Computed values

Crystal, Case, Functional, Remark, Mixing enthalpy ΔH_mix with respect to Ga2SeS and Al2SeS in the same 2D structure [meV per atom]
Al2Ga4Se3S3, sheet, LDA, doubtful: it includes the strain energy of another functional's geometry, -0.153